{"formula": "Zn₃HgCd₃S₇", "sg": "#160", "case": "neutral V_Cd (site 2 of 3), 42-atom host supercell, chemical potentials taken from the elemental phases", "xc": "HSE06", "remark": "doubtful: it includes the strain energy of another functional's geometry", "formation energy [eV]": 4.58}
{"formula": "Nb4Pt", "sg": "Fmmm", "case": "neutral Nb-on-Pt antisite, 35-atom cell, Nb-rich", "xc": "SevenNet-l3i5 (machine-learned potential)", "formation energy [eV]": -0.02}